First-principles data

Cd4H5F3 (P-43m) by PBE+D3 (remark: doubtful: it includes the strain energy of another functional's geometry) → energy of mixing from CdF2 and CdH2 in the Fm-3m structure -13.72 meV/atom